r2SCAN+rVV10 run on CsKSe2 in Pmmn, No. 59 finished: net magnetization = 0.0 μ_B/atom
r2SCAN run on Ag3AuRu2(SO4)6 in C2/m, No. 12 (remark: the magnetic order is undecided) finished: net magnetization = 0.1 μ_B/atom
r2SCAN run on Er5Rh2B8 in Immm, No. 71 (remark: 4f moments left out) finished: net magnetization = 0.0 μ_B/atom
r2SCAN+rVV10 run on Pd2CuAg in R-3m, No. 166 finished: net magnetization = 0.0 μ_B/atom
r2SCAN+rVV10 run on MgBeTe2 in I-42d, No. 122 finished: net magnetization = 0.0 μ_B/atom
r2SCAN run on CoNi3Ge2Si2 in Pmn21, No. 31 finished: net magnetization = 0.0 μ_B/atom
r2SCAN run on NdNi4In in F-43m, No. 216 (remark: 4f moments left out) finished: net magnetization = 0.0 μ_B/atom
r2SCAN+rVV10 run on Rh2Bi in Pnma, No. 62 finished: net magnetization = 0.0 μ_B/atom